DFT results

formula  symmetry  theory  enthalpy of formation [eV atom⁻¹]
Ga$_{2}$Sc  Cmcm  PBEsol  -0.49
CuScS$_{2}$  P3m1  PBEsol  -1.36